Compound & Space group & Method & Result \\
\hline
In$_4$ZrSc$_5$ & P4/mmm, #123 & DFT-r2SCAN & average imaginary part of the interband relative permittivity (800–2500 nm) 31 \\
Ag$_2$MgY$_8$ & C2/m, #12 & DFT-r2SCAN & formation energy from the elements -0.11 eV/atom \\
LuRa$_2$PoO$_6$ & Fm-3m, #225 & DFT-r2SCAN & free-carrier plasma frequency 2.40 eV; RMS Fermi velocity 3.56 ×10⁵ m/s; figure of merit ρ$_{0λ}$ 31.1 ×10⁻¹⁶ Ω m² \\
PtSrBa & P3m1, #156 & r2SCAN+rVV10 & optical absorption per unit volume of a small spherical particle in water between 400 and 700 nm 31 μm²/μm³; optical absorption per unit volume of a small spherical particle in water between 700 and 1350 nm 10 μm²/μm³ \\
FrUP$_2$O$_8$ & P-3m1, #164 & r2SCAN+U & magnetisation μ$_{0M}$ 0.050 T \\
PdNb$_2$Se$_6$ & C2/m, #12 & r2SCAN+rVV10 & EFG tensor eigenvalue V$_{zz}$ for Nb 4.46 ×10²¹ V/m²; asymmetry parameter of the electric field gradient at Nb 0.75; Nb quadrupolar coupling magnitude 34.5 MHz; frequency of the uppermost Nb NQR line 5.48 MHz \\
Zn$_8$Pt$_2$Rh & Immm, #71 & DFT-r2SCAN & optical absorption per unit volume of a small spherical particle in water between 400 and 700 nm 19 μm²/μm³; optical absorption per unit volume of a small spherical particle in water between 700 and 1350 nm 5.1 μm²/μm³ \\
ZnAuRhHf & I-4m2, #119 & DFT-r2SCAN & bulk resistivity times mean free path along the axis where the product is largest 75.4 ×10⁻¹⁶ Ω m² \\